First-principles data

Compound	Space group	System	Functional	Remark	Result
TiMoGe4	C2/m, no. 12	vanadium on the titanium site, 1 out of 6	DFT-r2SCAN	-	lattice parameter a 8.971 Å; cell parameter along the b axis 3.310 Å; c 6.682 Å; average distance from the dopant site to its 10 nearest neighbors 2.715 Å; per-atom volume change ΔV/V_0 -0.802 %
Pb5Sn3S8	Pmm2, no. 25	-	SCAN+rVV10	doubtful: it includes the strain energy of another functional's geometry	heat of formation -0.5 eV atom⁻¹
Fe4Co5	I4/mmm, no. 139	-	DFT-r2SCAN	-	lattice parameter a 8.503 Å; c 2.823 Å; crystallographic density D_x 8.430 g cm⁻³; average distance from each atom to its closest neighbor 2.442 Å; shortest nearest-neighbor distance 2.436 Å
Cs2AgAuF6	I4/mmm	-	DFT-PBEsol	-	heat of formation -1.8 eV atom⁻¹
RbEuS2	R-3m, no. 166	(11-20)-oriented surface, 6.2-Å-thick slab	DFT-HSE06	doubtful: it includes the strain energy of another functional's geometry	surface energy 0.6 J m-2
Ba2MgAu6Si	R-3m	-	DFT-r2SCAN	-	lattice parameter a 6.794 Å; c 18.36 Å; crystallographic density D_x 10.24 g cm⁻³; average distance from each atom to its closest neighbor 2.704 Å; shortest nearest-neighbor distance 2.465 Å
PdIn	Pm-3m	Fe substituting for Pd, 25% Fe	mTASK	-	D(E) averaged from about 0.4 eV below to about 0.4 eV above E_F 0.328 states/eV per atom; spin polarisation in the vicinity of the Fermi level -20.26 %; net spin magnetic moment per cell 2.224 Bohr magnetons; largest single-site spin moment (m_max) 2.802 Bohr magnetons
Zr2Ni2InSb	I-42d, no. 122	-	r2SCAN+rVV10	doubtful	electron effective mass m* 0.54 m_0
TiNbCo2Pt2Al2	C222	-	DFT-PBEsol	-	heat of formation -0.6 eV atom⁻¹
Ca5Mg	P4/mmm	neutral O interstitial, 24-atom cell, Ca-rich	DFT-PBEsol	-	energy of formation -5.4 eV
BaSrHg4	F-43m	-	DFT-PBEsol	-	average volume per atom 28 Å3/atom
VRh	Cmmm, no. 65	-	r2SCAN+SOC	-	heat of formation -0.4 eV atom⁻¹
Nb4AlB	P4/mcc, no. 124	(101)-oriented surface, 3.9-Å-thick slab	r2SCAN+rVV10	-	surface energy 2.7 J m-2
Mg3Y3Ir2Al	P31m, no. 157	Co(Ir) center, 1 out of 6	r2SCAN+rVV10	doubtful: it includes the strain energy of another functional's geometry	substitution energy 2.2 eV
RuPt2O6	P-31m, no. 162	-	DFT (LDA)	doubtful: it includes the strain energy of another functional's geometry	heat of formation -0.8 eV atom⁻¹
Zr3RhGa5	P-62m	-	DFT-PBEsol	-	heat of formation -0.7 eV atom⁻¹
CaY2Zn2	P4/mbm, no. 127	(101)-oriented surface, 11.8-Å-thick slab	DFT (LDA)	-	calculated bandgap 0.0 eV
NbIr2Rh	P4/mmm, no. 123	Zr(Nb) center, 1 out of 8	DFT-PBEsol	-	substitution energy -0.7 eV
CoPt2	I4/mmm, no. 139	-	MACE-MPA-0 (machine-learned potential)	-	average volume per atom 14 Å3/atom
V3Ir	Fm-3m, no. 225	(110)-oriented surface, 10.5-Å-thick slab	optB88-vdW	-	D(E) averaged from about 0.2 eV below to about 0.2 eV above E_F 0.960 states/eV per atom
Sr4Ag2Cu2BiAs3	Imm2, no. 44	-	PET-OMat-S (machine-learned potential)	-	VRH shear modulus G 26.76 GPa; Hill-averaged Young's modulus 67.43 GPa; maximum phonon frequency at Γ (simulation cell) 219.5 1/cm; excess enthalpy over a mechanical mixture of P-6m2 Sr2AgCuAs2 and P-6m2 Sr2AgCuBi2 33.50 meV/atom; Poisson's ratio (Voigt–Reuss–Hill average) 0.260; isotropic aggregate V_P 3.687 km s⁻¹
Mg2Pd2In3	C2/m, no. 12	(110)-oriented surface, 7.8-Å-thick slab	DFT (LDA)	-	D(E) averaged from about 0.2 eV below to about 0.2 eV above E_F 0.416 states/eV per atom
Cd3S2Te	P3m1, no. 156	-	DFT-r2SCAN	-	calculated direct gap E_g,dir 0.333 eV
BaNi3Ge2	P6_3/mmc, no. 194	V(Ni) (q = 0) center (12-fold site), 36-atom supercell, referenced to the pure elements	DFT-HSE06	doubtful: it includes the strain energy of another functional's geometry	energy of formation 0.8 eV